Calculated properties

Task: estimate the r2SCAN and r2SCAN+rVV10 result for AgInGa₄Te₈ (C2, No. 5).
Answer: static relative permittivity 12.5